DFT results

[r²SCAN] LiNdTi2O6 (lithium neodymium titanium oxide) in Pmc21: rigidity modulus = 72 GPa, modulus of elasticity = 185 GPa
[r²SCAN] Zr2Rh5Ga in Pbam: rigidity modulus = 96 GPa, modulus of elasticity = 251 GPa